Task: estimate the ωB97M-V//ωB97X-D3(BJ) result for the gas-phase dissociation ScCl2(NMe2)⁺ → ScCl2⁺ + NMe2 (remark: not checked against measurements).
Answer: dissociation energy at 0 K 2.75 eV

Q: What does ωB97M-V//ωB97X-D3(BJ) give for the gas-phase dissociation Hf(NHMe)(NMe2)3⁻ → Hf(NHMe)(NMe2)2⁻ + NMe2 (remark: not checked against measurements; the ion is at best metastable)?
A: The dissociation energy at 0 K is 3.21 eV.

Q: What does ωB97M-V//ωB97X-D3(BJ) give for the gas-phase dissociation MgCp(SiH3)⁺ → Mg(SiH3) + Cp⁺ (remark: not checked against measurements)?
A: The dissociation energy at 0 K is 3.69 eV.

Task: estimate the ωB97M-V//ωB97X-D3(BJ) result for the gas-phase dissociation W(CO)5(thf)⁺ → W(CO)4(thf)⁺ + CO (thf: tetrahydrofuran) (remark: not checked against measurements; far from the other functionals).
Answer: dissociation energy at 0 K 1.46 eV

Q: What does ωB97M-V//ωB97X-D3(BJ) give for formation of the Co(CF3)(CO)2⁻ product ion from gas-phase Co(CF3)(CO)3⁻ by CO loss (remark: not checked against measurements; the double hybrid and the other functionals disagree)?
A: The dissociation energy at 0 K is 1.17 eV.

Q: What does ωB97M-V//ωB97X-D3(BJ) give for the gas-phase dissociation Mn(EtCp)(OH)⁻ → Mn(OH)⁻ + EtCp (remark: not checked against measurements; spin-contaminated)?
A: The dissociation energy at 0 K is 2.57 eV.

Q: What does ωB97M-V//ωB97X-D3(BJ) give for the gas-phase dissociation ScH(tBu)2⁻ (rearranged) → ScH(tBu)⁻ + tBu (remark: not checked against measurements; spin-contaminated)?
A: The dissociation energy at 0 K is 2.40 eV.

Task: estimate the ωB97M-V//ωB97X-D3(BJ) result for the gas-phase dissociation Rh(CO)(NH3)⁻ → Rh(NH3)⁻ (as loosely held pieces) + CO (remark: not checked against measurements; unsure, as CCSD(T) disagrees).
Answer: dissociation energy at 0 K 2.68 eV

Q: What does ωB97M-V//ωB97X-D3(BJ) give for the gas-phase dissociation CrO2(NEtMe)2⁻ → CrO(NEtMe)2⁻ + O (remark: not checked against measurements; the double hybrid and the other functionals disagree)?
A: The dissociation energy at 0 K is 5.27 eV.

Task: estimate the ωB97M-V//ωB97X-D3(BJ) result for the gas-phase dissociation BH(tBu)2⁺ → B(tBu)2 + H⁺ (remark: not checked against measurements).
Answer: dissociation energy at 0 K 9.10 eV

Task: estimate the ωB97M-V//ωB97X-D3(BJ) result for the gas-phase dissociation YCl2(NHtBu)⁺ (rearranged) → YCl(NHtBu)⁺ (rearranged) + Cl (remark: not checked against measurements).
Answer: dissociation energy at 0 K 2.92 eV

Q: What does ωB97M-V//ωB97X-D3(BJ) give for the gas-phase dissociation Sc(OH)(OiPr)2⁺ → Sc(OiPr)2⁺ + OH (remark: not checked against measurements)?
A: The dissociation energy at 0 K is 2.19 eV.